According to r2SCAN-D4/SMD//B3LYP-D4 with 12 explicit outer waters, the aqueous-phase conversion of [MnF₅(H₂O)]²⁻ to [MnF₆]³⁻ by uptake of F⁻ and loss of H₂O (remark: the same calculation in ωB97M-V/SMD missed its lab check; the method's mean absolute error on like measurements is 1.9 log units) has a log10 of the binding constant at 25 °C of -5.3. According to CCSD(T)//PBE0-D3(BJ), the gas-phase reaction Sn(vinyl)Cl3 → SnCl3 + vinyl (remark: not checked against measurements) has a bond dissociation enthalpy at 298 K of 314.3 kJ/mol.